First-principles data

Crystal  Symmetry  Case  Functional  Remark  Result  observed
ClO$_3$F  R3m  -  r2SCAN+rVV10  -  magnetic moment 0.00 μB/atom  -
PdAs$_2$  C2/c  -  HSEsol  -  formation energy per atom -0.44 eV per atom  -
LuSi$_3$O  P$\bar{3}$m1  -  r2SCAN+rVV10  -  computed E$_{gap}$ 0.69 eV  -
Cu$_2$Pb$_5$Se$_6$  Cm  -  HSE06 with independent particles, at long wavelengths  -  static-limit birefringence Δn(0) at the HSE06 independent-particle level 0.260; HSE06 independent-particle refractive index in the long-wavelength limit 3.60  -
Ni3In2SbO8  R-3m  -  DFT-r2SCAN  the magnetic order is undecided  magnetic moment 0.41 μB/atom  -
BF$_{15}$C$_2$Se  P1  -  DFT-HSE06  -  computed smallest direct gap 6.73 eV  -
LiCa2Al  Fm-3m  -  DFT-r2SCAN  -  electrical resistivity of a square nanowire 8 nm wide at 300 K (r2SCAN) 81.9 uOhm cm; phonon-limited mass resistivity at 300 K 95.4 μΩ cm g/cm³  -
Sc$_{14}$LiNa$_6$As$_7$S$_{14}$  R$\bar{3}$  -  r2SCAN+rVV10  -  mass density 3.43 g/cm3; energy relative to competing phases 45 meV/atom; cohesive energy E$_c$ 4.99 eV per atom  -
SiAsS  Pnma  -  DFT-r2SCAN  -  formation energy per atom -0.34 eV per atom  -
TaKSeS  P6$_3$mc  -  r2SCAN+rVV10  -  magnetic moment 0.00 μB/atom  -
Al$_2$S$_3$  Cc  -  DFT-r2SCAN  -  volume 21.9 Å³ per atom  -
BeMgSiO$_4$  Pnma  -  DFT-r2SCAN  -  ion-clamped dielectric constant (r²SCAN) 2.80  -
BaCsP  P6$_3$/mmc  -  r2SCAN+rVV10  -  mass density 4.93 g/cm3; cohesive energy E$_c$ 3.06 eV per atom  -
Ca4LaBiTa2O12  P1  -  DFT-r2SCAN  -  volume 13.6 Å³ per atom  -
Sb$_2$S$_5$  Ama2  -  r2SCAN+rVV10  -  mass density 3.60 g/cm3; energy relative to competing phases 60 meV/atom; cohesive energy E$_c$ 3.16 eV per atom  Sb2S5 (amorphous): density = 4.12 g/cm³
NiCoSi$_4$  R$\bar{3}$m  -  DFT-r2SCAN  -  volume 12.6 Å³ per atom  -
Pd$_3$CaO$_6$  Cmmm  temperature: 300  Boltzmann equation in PET-MAD, on a structure that the potential relaxed and DFT didn't  -  directionally averaged lattice contribution to the thermal conductivity at 300 K (MLFF + BTE) 29.02 W/(m K); phonon thermal conductivity in the direction of highest conductivity at 300 K from Boltzmann transport calculations with an ML potential 33.49 W/(m K); lattice thermal conductivity along the least conductive direction at 300 K (BTE, machine-learned potential) 23.02 W/(m K); highest-to-lowest directional ratio of lattice thermal conductivity κ$_l$ at 300 K obtained by solving the BTE with a machine learning potential (MLP) 1.45; isotopically pure mean κ$_L$ at 300 K (MLIP, BTE) 30.23 W/(m K); phonon ⟨Γ/ω⟩ at 300 K (MLIP, BTE) 0.80 %  -
Al$_3$GaAs$_4$  P6$_3$mc  -  HSE06 with spin-orbit coupling where it matters, over all directions  -  electron effective mass 0.31 m_e  -
NiCdO$_3$  R$\bar{3}$  -  r2SCAN+U  -  B$_0$ 175 GPa  -
Hf$_2$CI$_2$  P$\bar{3}$m1  -  DFT-r2SCAN  -  spectral bandwidth of optical hyperbolicity 0.00 eV; C* (CIE L*C*h) 5; perceptual lightness L* 57; a* value -4; CIELAB b* 2; smallest principal plasma frequency ħω_p 0.22 eV  -
SrGe$_3$Se$_4$  R3m  -  B3LYP  -  static ε$_r$ 10.9  -
Sn$_{14}$Pt$_{15}$S$_{18}$  R3  -  DFT-r2SCAN  -  magnetic moment 0.00 μB/atom  -
Ti$_3$Bi$_2$O$_9$  C2/c  -  r2SCANh  with spin-orbit coupling  energy relative to competing phases 56 meV/atom  -
In$_8$Pd$_2$As$_9$  I$\bar{4}$m2  -  a learned potential, on a structure that the potential relaxed and DFT didn't  -  MLIP-relaxed volume (no DFT relaxation) 26.08 Å³ per atom; MLIP formation energy (MLIP-relaxed structure, no DFT relaxation) -0.261 eV per atom; MLIP energy above competing phases (MLIP-relaxed structure, no DFT relaxation) 115 meV/atom  -